Calculated properties

Compound & Symmetry & Functional & Remark & Result \\
\hline
Tb6Ni2Sn & Immm & r2SCAN meta-GGA & - & mean Bader charge (Tb) 0.95 e; mean Bader charge (Ni) -1.80 e; mean Bader charge (Sn) -2.09 e \\
Pd3MnSr2Ge4 & P-4m2 & r2SCAN meta-GGA & - & theoretical band gap 0.00 eV \\
CuYSrSe3 & Pnma & r2SCAN meta-GGA & - & energy of formation -1.80 eV/atom \\
BeMnRbAs2 & I-4m2 & r2SCAN meta-GGA & - & energy of formation -0.49 eV/atom \\
AuPS4 & P-1 & r²SCAN+rVV10 & - & elastic constant (C11) 25.1 GPa; elastic constant (C12) 12.8 GPa; elastic constant (C13) 13.7 GPa; elastic constant (C22) 37.1 GPa; elastic constant (C23) 21.3 GPa; elastic constant (C33) 34.2 GPa \\
scotlandite (PbSO3) & - & HSE06 hybrid DFT & - & theoretical least direct gap 4.44 eV; theoretical band gap with spin-orbit coupling 3.88 eV; theoretical least direct gap with spin-orbit coupling 3.88 eV \\
Ag2NiCoLa6 & R-3 & r2SCAN meta-GGA & - & width of hyperbolic range 0.00 eV; mean interband ε2 from 800 to 2500 nm 42 \\
V3O4F2 & P-1 & r²SCAN+U & - & hole mass (at 23° from [111]) 2.9 m_e; hole mass (at 13° from [01−1]) 4.9 m_e; hole mass (at 20° from the normal to the bc plane) 6.3 m_e \\
Ga2AgSrGe & Imm2 & r2SCAN meta-GGA & metallic, and in good metals electrons carry most of the heat & bulk over shear modulus 1.93; longitudinal sound speed 4.03 km/s; transverse sound speed 2.23 km/s; mean sound speed 2.48 km/s; Debye temperature 267 K; minimum lattice thermal conductivity 0.62 W/(m K) \\
BaEu6H2Si3B6O26 & P6mm & r²SCAN shifted to the HSE06 gap & - & refractive index at 589 nm (across c) 1.91; refractive index at 589 nm (along c) 1.79 \\
C7H10CoN2O11 & P-1 & r²SCAN+U+rVV10 & - & electron mass (at 14° from the normal to the ac plane) 16 m_e; electron mass (at 18° from the normal to the bc plane) 29 m_e \\
FeWV14 & Cmmm & r2SCAN meta-GGA & - & volume 13.3 Å³/atom \\